We ran MACE-MPA-0 (machine-learned potential) on tin monosulfide (001) (space group #129) (11.5 Å slab) and found that its specific surface energy is -0.1 J/m2.
We ran optB88-vdW on Pd2Sn3Y3 (10-10) (space group #189) (19.6 Å slab) and found that its calculated band gap is 0.0 eV.
When an iodine-for-sulfur substitution in indium monosulfide (space group #58) (1/16 substitution) is calculated with r2SCAN meta-GGA, the energy of substitution is 1.4 eV.
We ran DFT (PBEsol) on Fe2Ni5Pt2 (100) (space group #12) (12.0 Å slab) and found that its magnetization M is 1.1 μB per atom.